First-principles data

At the LAK on r2SCAN geometries level, an O atom (bonded to 1 Ga and 2 Zn; 2.99 Å from the defect) at an O vacancy with one H 2.2 Å away (charge -1; as H on metal; the missing O was bonded to 2 Ga and 1 Zn; the metals nearest to the vacant site are Ga at 1.6 Å, Zn at 1.7 Å, Ga at 2.7 Å, Zn at 3.1 Å and Zn at 3.2 Å) in amorphous oxide with a metal composition of In:Ga:Zn = 1:1:2 (remark: such values missed their lab check; a learned potential made the glass; metals trap two of the electrons, and in HSE06 such forms are almost never as stable as charge +1; includes a lasting rearrangement of the glass) shows a quadrupole coupling C_Q of ¹⁷O of 4.35 MHz. According to HSE06 on r2SCAN geometries, a Ga atom (with a share of the trapped electrons; neighbours O at 1.87, 1.92 and 2.12 Å; nearest metal Ga at 2.59 Å; 4.32 Å from the defect) at interstitial H (charge -1; as a hydroxyl; nearest metals Zn at 2.2 Å, Zn at 2.4 Å, Ga at 2.5 Å, Ga at 3.0 Å and Ga at 3.0 Å) in Ga-Zn-O in the amorphous phase (Ga:Zn at. ratio 1:1) (remark: such values missed their lab check; a learned potential made the glass; metals trap two of the electrons; includes a lasting rearrangement of the glass) has a quadrupole coupling C_Q of ⁷¹Ga of -34.7 MHz and a field-gradient asymmetry η of 0.88. At the r²SCAN level, an O atom (bonded to 2 In and 1 Ga at 1.81 to 2.17 Å) (the lower in coupling of 2 such) in In-Ga-O in the amorphous phase (In:Ga at. ratio 1:1) (defect-free, quenched sample 7) (remark: such values missed their lab check; a learned potential made the glass) shows a quadrupole coupling C_Q of ¹⁷O of 4.39 MHz and a field-gradient asymmetry η of 0.60. According to ωB97M-V/SMD//B3LYP-D4, the aqueous cleavage of the Ge-Si bond of Ge(OH)2-Si on an edge of a ten-atom cage cut from silicon and capped with H, as on a (100) face, with Si elsewhere (a cluster model of SiGe) by OH⁻ (3 further explicit waters, etchant at 1 mol/L, associative path) (remark: this method missed its lab check) has a Gibbs energy of the reactant complex relative to the separated reactants (25 °C) of 0.1 kJ/mol, a Gibbs energy of the first transition state relative to the separated reactants (Ge-O forms, 25 °C) of 32.2 kJ/mol, a Gibbs energy of the first intermediate relative to the separated reactants (adduct, 25 °C) of 19.8 kJ/mol, a Gibbs energy of the second intermediate relative to the separated reactants (with the bond broken and a new group on the center, 25 °C) of 37.3 kJ/mol, a Gibbs energy of the third transition state relative to the separated reactants (H transfer, 25 °C) of 66.3 kJ/mol and a Gibbs energy of the product complex relative to the separated reactants (25 °C) of -1.8 kJ/mol. According to CCSD(T)//ωB97X-D3(BJ), the gas-phase dissociative electron attachment e⁻ + BMe2(Me-amd) → BMe(Me-amd) + CH3⁻ (Me-amd: N,N'-dimethylacetamidinato) (remark: not checked against measurements) has a thermochemical threshold energy at 0 K of 3.39 eV. According to HSE, the (Hf$_{\mathrm{Al}}$–N$_{\mathrm{O}}$) defect complex in θ-Al$_{2}$O$_{3}$ (charge -1, spin 1/2, on the Al site with 6 O at a mean 1.93 Å and the O site with 4 Al at a mean 1.93 Å, about Cs symmetry, nucleus: O with 3 Al at 1.78 to 1.83 Å, 3.2 Å from the atom with the most spin) has a principal ¹⁷O hyperfine value (smallest in size) of -96.6 MHz, a principal ¹⁷O hyperfine value (middle in size) of -97.6 MHz, a principal ¹⁷O hyperfine value (largest in size) of -126 MHz and a core-polarization part of the isotropic ¹⁷O hyperfine coupling of 5.82 MHz. According to rev-vdW-DF2, an ordered monolayer of the sulfonic acid C4H10O3S (R-SO3H → RSO3* + H*, R = butyl, H* on a surface anion) on bare hexagonal La2O3(0001) (4.99 molecules per nm², 2 per cell) (remark: this kind of calculation missed its lab check; such tilts were far too large; includes a rearrangement of the surface) has a mean tilt of the tails from the surface normal of 20.5 degrees. At the optB88-vdW//rev-vdW-DF2 level, atomic H adsorbed on Co/Si-terminated CoSi(100) precovered with 1.9 (EtCp) per nm² (1.56 nm² cell) (remark: the same calculation in rev-vdW-DF2 missed its lab check on clean surfaces) shows a formation energy (against H2(g)) of -0.23 eV. At the LC-ωPBE-D3(BJ)/SMD//B3LYP-D4 level, the Si-H bond of Si(SiH$_{3}$)$_{2}$(OH)-H, a cluster model of Si, cleaved in water by OH⁻ with N(CH$_{3}$)$_{4}$⁺ (3 further explicit waters, etchant at 1 mol/L, its parts already together, associative path) (remark: this method missed its lab check; the change with temperature is unreliable; rough, as its top isn't a saddle) shows a log10 of the Eyring rate per bond in s⁻¹ (80 °C, 1 mol/L of preassociated etchant) of 3.6. According to RPBE on rescaled r2SCAN geometries, one additional N atom incorporated in an amorphous Ru$_{37}$Ta$_{37}$N$_{26}$ matrix (in one cell, at the most stable site, with nearby atoms Ru 2.00, Ta 2.04, Ta 2.05, Ta 2.06 Å away, without zero-point energy) (remark: not checked against measurements; a learned potential made the glass) has a solution energy at the most stable site (per atom, from N2 gas) of -0.77 eV. According to rev-vdW-DF2, AlI$_{3}$ on Al/Sc-terminated Al$_{3}$Sc(111) with 2.5 Me-amd nm⁻² preadsorbed (2.03 nm² cell, Me-amd: N,N'-dimethylacetamidinate) (remark: this method missed its lab check on clean surfaces; an adsorbed state may be short-lived; it may split as it lands; the clean surface's cell may differ in width) has a change in adsorption energy from the clean surface (positive if weaker) of 0.48 eV. According to PBE0-D3(BJ)/SMD//B3LYP-D4, the Si-N cleavage reaction in silicon nitride wet etching by aqueous OH⁻ (model cluster Si(OH)$_{3}$-NHSiH$_{3}$) (6 further explicit waters, etchant at 1 mol/L, an alternative to the lowest path found, associative path) (remark: this method missed its lab check; ωB97M-V's Si-N barriers are far below those from measured etch rates) has a Gibbs energy barrier at 25 °C (largest rise from the reactants or any minimum reached first) of 65.3 kJ/mol. At the r2SCAN+rVV10 level, the band of the antisymmetric Si-N stretch of N bonded to Hf and two Si (one mode per cell) at the reacting site after the step N-H* + HfI4 → N-HfI3* + HI on β-Si$_{3}$N$_{4}$(0001) (NH$_{2}$: 6.0 nm⁻², NH: 6.0 nm⁻²) (1.5 nm² cell) (remark: the product may have lower forms) shows a mean length of the stretching bonds of 1.706 Å, a Cartesian force constant between the bond's two atoms (along the bond) of 18.8 eV/Å² and a share of the named motion in the band of 46 %. At the PBEsol ΔSCF on r2SCAN+rVV10 geometries level, a surface O atom (bonded to H and Si, and to Ta of the adsorbate; donating an H bond to O; 0.1 Å below the adsorbate-free surface's top heavy atom) beside intact adsorbed TaF5 on Si(100)(2×1) with 0.5 ML OH and 0.5 ML H paired on each dimer, with OH confined to one side of the row (coverage 0.85 per nm²) (remark: its lab check passed, but had no case like this; the surface is metastable, as it has a lower form) shows a core-level O 1s binding energy (from the vacuum level of the adsorbate-free surface, calibrated to one measured line) of 537.47 eV. According to r²SCAN, Rh$_{\mathrm{Hf}}$ in tetragonal HfO$_{2}$ has a distance from the Rh atom to its nearest neighbour, O (charge 0) of 1.95 Å, a displacement of the Rh atom from the lattice site (charge 0) of 0.33 Å, a distance from the Rh atom to its nearest neighbour, O (charge -1) of 2.01 Å, a displacement of the Rh atom from the lattice site (charge -1) of 0.35 Å, a distance from the Rh atom to its nearest neighbour, O (charge -2) of 2.21 Å and a displacement of the Rh atom from the lattice site (charge -2) of 0.02 Å. According to r²SCAN, an O atom (bonded to 2 Ga and 1 Zn at 1.83 to 1.98 Å) in amorphous oxide with a metal composition of In:Ga:Zn = 1:4:1 (defect-free, quenched sample 6) (remark: such values missed their lab check; a learned potential made the glass) has a quadrupole coupling C_Q of ¹⁷O of 5.92 MHz and a field-gradient asymmetry η of 0.45. According to ωB97M-V/SMD//B3LYP-D4 with no outer waters and a literature proton hydration energy, the aqueous equilibrium [Cu(C3H4N2)2(H2O)4]²⁺ ⇌ [Cu(C3H4N2)2(OH)(H2O)2]⁺ + H2O + H⁺ (ligand, in any protonation state: imidazole) (remark: this method missed its lab check; the method's mean absolute error on like measurements is 4.1 log units) has a pKa at 25 °C of 5.2 and a standard Gibbs energy of reaction at 25 °C of 29.7 kJ/mol. According to HSE, Si$_{\mathrm{B}}$ in h-BN (space group P6$_{3}$/mmc) (at the measured lattice, charge 0, spin 1/2, about C3v symmetry, nucleus: B with 3 N at 1.44 to 1.45 Å, 4.4 Å from the atom with the most spin, mean of 3 alike) has a quadrupole coupling eQVzz/h of ¹¹B of 3.71 MHz, a field-gradient asymmetry η of 0.01, a net spin on the atom (in its Voronoi cell) of 0.001 electrons and a net p spin on the atom (in its PAW sphere) of 0.001 electrons. At the RPBE//rev-vdW-DF2 level, the reaction AlH3(N(CH3)3)* → AlH3* + N(CH3)3* on Al-terminated θ-CuAl2(001) precovered with 6.2 I per nm² (1.46 nm² cell) (remark: the layer rearranges into a higher form than its reference, and a lower one may exist; the surface itself rearranges; no saddle, and the path may rise further; the reactant is unbound in this method, so this means little) shows an energy of the proposed path's top above the adsorbed reactant of 0.43 eV. At the LAK on r2SCAN geometries level, an O atom (bonded to 1 In, 1 Ga and 2 Zn; 3.45 Å from the defect) at an O vacancy (charge +2; the missing O was bonded to 2 In and 1 Zn; nearest metals Zn at 2.3 Å, In at 2.3 Å, In at 2.8 Å, In at 3.1 Å and In at 3.2 Å) in amorphous oxide with a metal composition of In:Ga:Zn = 2:1:3 (remark: such values missed their lab check; a learned potential made the glass) shows a quadrupole coupling C_Q of ¹⁷O of 1.85 MHz. At the DD-PBE0 on HSE06 geometries level, the (Hf$_{\mathrm{In}}$–Zn$_{\mathrm{Ga}}$) defect complex in InGaZnO$_{4}$ (space group P2/m) (Ga and Zn ordered in rows, charge +1, spin 1/2, on the In site with 6 O at a mean 2.19 Å, about Cs symmetry, nucleus: In with 6 O at 2.15 to 2.25 Å, 3.14 Å from the atom with the most spin) shows a quadrupole coupling eQVzz/h of ¹¹⁵In of 188 MHz and a net spin on the atom (in its Voronoi cell) of -0.002 electrons. At the ωB97M-V/C-PCM//B3LYP-D4 level, the aqueous Al(OH)$_{2}$(H$_{2}$O)-AsH$_{2}$ + H$_{3}$PO$_{4}$ reaction (Al–As cleavage, AlAs cluster model) (3 further explicit waters, etchant at 1 mol/L, a path on which the metal first binds the new group) (remark: this method missed its lab check; in ωB97M-V/SMD it lies below a neighboring minimum, so is no barrier from that side; includes the metal's uptake of water; the metal may hold too few waters) shows a Gibbs energy of the fourth transition state relative to the separated reactants (Al-As breaks, 25 °C) of -67.8 kJ/mol. At the r²SCAN level, Si on As's site next to a vacancy of As in zinc-blende GaAs (space group F-43m) (net spin 1 μB at charge -1 and 0 μB at charge -2, in a metastable form at charge -1) (remark: one charge is never the lowest (negative U); the pair isn't bound at some charges; one vibration describes it poorly; such values missed their lab check) shows a Huang Rhys factor (charge -1, from the geometry of charge -2) of 52, an effective phonon energy (charge -1, along the -1/-2 configuration coordinate) of 9 meV, a Huang Rhys factor (charge -2, from the geometry of charge -1) of 44 and an effective phonon energy (charge -2, along the -1/-2 configuration coordinate) of 11 meV. According to PW6B95-D3(BJ)//ωB97X-D3(BJ) (ωB97X-V for some structures), the homogeneous gas reaction in which WH(O)Cl$_{3}$ and AlH$_{3}$ swap ligands to yield WH$_{2}$(O)Cl$_{2}$ and AlH$_{2}$Cl (remark: not checked against measurements) has an activation enthalpy at 298 K (from separated reactants, singlet path) of -13.7 kJ/mol. According to harmonic transition-state theory on rev-vdW-DF2, the reaction CHCOH* → CHCO* + H* on Al/Ru-terminated RuAl(110) (remark: this method missed its lab check on barriers) has a log10 of the forward rate constant in s⁻¹ (200 °C) of 5.7, a log10 of the forward rate constant in s⁻¹ (300 °C) of 7.0, a log10 of the forward rate constant in s⁻¹ (400 °C) of 8.0, a log10 of the backward rate constant in s⁻¹ (300 °C, per site at unit coverages) of 2.4 and a log10 of the reaction probability per collision from the gas (300 °C) of 0.0. At the GGA-PBEsol level, the band of the bend of OH bonded to Si (the higher in wavenumber of 2 such; one mode per cell) at the reacting site after the step O-H* + SiMe3(OEt) → O-SiMe2(OEt)* + CH4 on α-cristobalite SiO2(101) with 4.9 single silanols per nm² (1.6 nm² cell) (remark: such values missed their lab check in r2SCAN+rVV10; the product may have lower forms) shows a harmonic wavenumber of 1067 cm-1. According to DD-RSH-CAM, Gd$_{\mathrm{Zn}}$ in ordered ZnSe$_{0.25}$S$_{0.75}$ (space group P$\bar{4}$3m) (an ordered alloy) (remark: a further charge may be stable; this method missed its lab check) has a lowest stable charge of -1 e. According to RPBE on r2SCAN geometries, Co migration by the vacancy mechanism in OsAl (space group Pm-3m) (on Al's site, paired with a vacancy of Al) (remark: the same calculation in r2SCAN missed its lab check; an upper bound) has an activation energy of diffusion at a fixed vacancy concentration of 3.45 eV. According to HSE06 ΔSCF on r2SCAN+rVV10 geometries, a C atom (in C8H26HfN4; bonded to 3 H and N; one of 8 alike) of reacted Hf(NMe2)4 (turned into C8H26HfN4 (with H2 from the slab, on O)) on monoclinic ZrO$_{2}$(001) hydroxylated to 7.5 bridged OH groups/nm² (coverage 0.93 per nm²) (remark: its lab check passed, but had no case like this; other products may be lower) has a core-level C 1s binding energy (from the vacuum level of the adsorbate-free surface, calibrated to one measured line) of 290.90 eV. At the HSE level, the (Al$_{\mathrm{Hf}}$–W$_{\mathrm{Hf}}$) defect complex in ordered Hf$_{0.5}$Zr$_{0.5}$O$_{2}$ (space group Pc) (an ordered alloy, in its lowest form at each charge) (remark: not checked against measurements) shows a relaxation volume (charge 0) of -7.1 Å³. According to ωB97M-V/SMD//B3LYP-D4, the aqueous cleavage of the In-O bond of In(OH)2(H2O)-OSn(OH)3 (a cluster model of an oxide of In, Ga, Zn or Sn, such as IGZO or ITO) by H3PO4 (3 further explicit waters, etchant at 1 mol/L, a path on which the metal first binds the new group) (remark: this method missed its lab check; includes the metal's uptake of water; the metal may hold too few waters; forms with a further bridge, which can be much lower, were left out) has a Gibbs energy of the reactant complex relative to the separated reactants (25 °C) of -112.0 kJ/mol, a Gibbs energy of the first transition state relative to the separated reactants (In-O forms, 25 °C) of -107.4 kJ/mol, a Gibbs energy of the second transition state relative to the separated reactants (In-O breaks, 25 °C) of -99.5 kJ/mol and a Gibbs energy of the product complex relative to the separated reactants (25 °C) of -113.7 kJ/mol. According to HSE06 on r2SCAN geometries, an O atom (bonded to 1 Ga and 3 Zn; 2.95 Å from the defect) at interstitial H (charge -1; as H on metal; nearest metals Zn at 1.7 Å, Zn at 2.0 Å, Zn at 2.4 Å, Zn at 2.5 Å and Zn at 2.9 Å) in Ga-Zn-O in the amorphous phase (Ga:Zn at. ratio 1:5) (remark: such values missed their lab check; a learned potential made the glass; usually not the lowest form at this charge) has a quadrupole coupling C_Q of ¹⁷O of -3.03 MHz.